Simulation summary

Within GGA-PBEsol, SnInCu<sub>2</sub> [Pmmn] is found to have a mean atomic volume of 18 A^3/atom.

CrMgCs<sub>2</sub>H<sub>6</sub> [P-3m1] was studied in SevenNet-l3i5 (machine-learned potential), where its mean atomic volume equals 18 A^3/atom.

Within r²SCAN, silicon-site rhodium (RhSi) (4-fold site) in γ-Si<sub>3</sub>N<sub>4</sub> (16.7% Rh) is found to have a unit-cell parameter a of 7.902 Å, a ⟨d⟩ from the doped site to its 4 NNs of 1.930 Å and a change in average atomic volume of 6.808 %.

The (0001) face of AlPdMg<sub>2</sub> [P6<sub>3</sub>/mmc] (8.6 Å film) was studied in r2SCAN+D3(BJ)-ATM (remark: doubtful: it includes the strain energy of another functional's geometry), where its surface energy γ equals 1.0 J/m2.

Within r²SCAN, the (110) face of AuMoV<sub>2</sub> [P4/mmm] (6.6 Å film) is found to have a work function φ of 4.6 eV.

A neutral Mo-on-Zr antisite in Zr2MoAu [P4/mmm] (32-atom cell, from the pure elements) was studied in GGA-PBEsol, where its E<sub>form</sub> equals 1.1 eV.

Within r2SCAN+D3(BJ), the (001) surface of Sr2CaAu [Pnma] (10.7 Å film) is found to have a work function φ of 2.5 eV.

CuAuNi<sub>2</sub> [I-4m2] was studied in GGA-PBEsol, where its magnetization M equals 0.2 μB/atom.

Germanium-site magnesium (MgGe) in GeS<sub>2</sub> [I-42d] (1 in 10) was studied in r²SCAN, where its net spin magnetisation per cell equals 2 μ_B and its maximum local spin moment equals 0.229 μ_B.

SnGe3Si10 [Cm] was studied in HSE, where its calculated largest E<sub>g</sub> near the Fermi energy equals 0.802 eV and its calculated HOMO-LUMO energy gap ΔE<sub>HL</sub> equals 0.802 eV.

Within HSE, the (100) face of Ga<sub>4</sub>InAs<sub>4</sub>Sb [Imm2] (4.1 Å film) is found to have a calculated E<sub>g</sub>^dir of 1.642 eV.

Within HSE, antimony-site tin (SnSb) in NiBa<sub>2</sub>SbO<sub>6</sub> [Fm-3m] (1 in 4) (remark: doubtful: it includes the strain energy of another functional's geometry) is found to have a ΔE<sub>sub</sub> of 0.3 eV.

Sr2Ir [Fm-3m] was studied in rev-vdW-DF2, where its D(E) averaged from about 0.2 eV below to about 0.2 eV above E<sub>F</sub> equals 0.887 states/eV per atom and its average Fermi velocity equals 3.614 10⁵ m/s.

PtPdCaGe<sub>2</sub> [I-4m2] was studied in r²SCAN, where its unit-cell parameter a equals 4.320 Å, its c equals 10.09 Å, its calculated density equals 8.587 g/cc, its average nearest-neighbor distance ⟨d<sub>NN</sub>⟩ equals 2.661 Å and its smallest interatomic separation equals 2.500 Å.

Within SCAN+rVV10, In<sub>3</sub>Rh<sub>2</sub>La<sub>3</sub> [P-62m] is found to have a D(E) averaged from about 0.2 eV below to about 0.2 eV above E<sub>F</sub> of 0.678 states/eV per atom.

The neutral arsenic vacancy (VAs) (next to 1 B) in Al<sub>3</sub>B<sub>2</sub>As<sub>5</sub> [Cm] (30-atom cell) was studied in r²SCAN, where its net spin magnetisation per cell equals 1 μ_B and its maximum local spin moment equals 0.178 μ_B.

Within r²SCAN, the (010) surface of RbTlAu2I4 [I222] (12.8 Å film) is found to have an average nearest-neighbor distance ⟨d<sub>NN</sub>⟩ of 2.845 Å, a distance between the top and bottom atomic planes of the slab of 12.11 Å and a smallest interatomic separation of 2.574 Å.

Within HSEsol, SnInCu<sub>3</sub>Pd<sub>4</sub> [Cm] is found to have a calculated electronic band gap of 0.0 eV.

Within r²SCAN, nitrogen-site phosphorus (PN) (site 2 of 4) in Al<sub>3</sub>Sc<sub>5</sub>N<sub>8</sub> [P2/m] (1 in 16) is found to have a unit-cell parameter a of 6.244 Å, a lattice parameter b of 3.137 Å, a c of 8.776 Å, a ⟨d⟩ from the doped site to its 6 NNs of 2.365 Å and a change in average atomic volume of 4.799 %.

Within vdW-DF-cx, the (110) face of V<sub>2</sub>In<sub>2</sub>O<sub>7</sub> [C2/m] (10.3 Å film) is found to have an ionization potential of 5.6 eV.

A neutral hydrogen interstitial (H<sub>i</sub>) in Ga<sub>5</sub>NPAs<sub>3</sub> [Cm] (30-atom cell) was studied in r²SCAN, where its largest displacement of a host atom equals 0.538 Å.

Within HSE, phosphorus-site germanium (GeP) in ZnRbP [P-6m2] (1 in 12) (remark: doubtful: it includes the strain energy of another functional's geometry) is found to have a ΔE<sub>sub</sub> of 2.2 eV.

Within r²SCAN, the (100) face of IrZrSi [Pnma] (13.0 Å film) is found to have a surface energy γ of 2.6 J/m2.

The (001) face of AgTaHf [P4/nmm] (9.6 Å film) was studied in HSE, where its calculated electronic band gap equals 0.0 eV.